DFT-r2SCAN gives NiPd2ZnAl2 in Pmc21 a spectral width of the hyperbolic region of 0.00 eV, a CIELAB chroma C*_ab of 15, a L* value of 75, an a* of 8, a CIE b* of 12 and a smallest principal plasma frequency ħω_p of 5.42 eV.